DFT results

[HSE12] TiZrGe [P4/nmm], on the lattice of TiVGe (remark: doubtful: the average over energy may be far from the value at the Fermi level itself, and can even change the other way): density of states within about 0.2 eV of the Fermi energy = 0.367 states/eV per atom